Crystal, Symmetry, Theory, Result
hexagonal potassium hexafluorogermanate, "P63mc, #186", DFT (r2SCAN), average Bader volume of K 18.5 Å^3; average Bader volume of Ge 5.4 Å^3; average Bader volume of F 14.6 Å^3
La2InGe2, P4/mbm, DFT (r2SCAN), average Bader volume of La 24.1 Å^3; average Bader volume of In 30.5 Å^3; average Bader volume of Ge 27.1 Å^3
Ba3Fe2O5Br2, I213, r²SCAN+U, average Bader volume of Ba 25.9 Å^3; average Bader volume of Fe 10.1 Å^3; average Bader volume of O 17.0 Å^3; average Bader volume of Br 37.0 Å^3
trigonal UBaKCl6, "P-31c, #163", r²SCAN+U, average Bader volume of K 22.9 Å^3; average Bader volume of Ba 28.4 Å^3; average Bader volume of U 21.9 Å^3; average Bader volume of Cl 38.5 Å^3